Task: estimate the DFT (PBEsol) result for ordered Mg$_{0.5}$Zn$_{0.5}$O (R$\bar{3}$m) (under +2.4% of biaxial strain in the (0001) plane ({111} on the underlying cubic axes)).
Answer: calculated largest E$_{g}$ near the Fermi energy 2.374 eV and calculated energy separation between the highest filled and lowest empty states 2.374 eV
In the lab, Mg0.5Zn0.5O (alloy) shows a band gap of 4.5 eV (film, metastable solid solution).

Task: estimate the PET-OMat-S (machine-learned potential) result for a neutral Ge-on-Si antisite (site 2 of 7) in Ge5Si7 (P3m1) (36-atom cell, Ge-rich).
Answer: formation energy 0.04 eV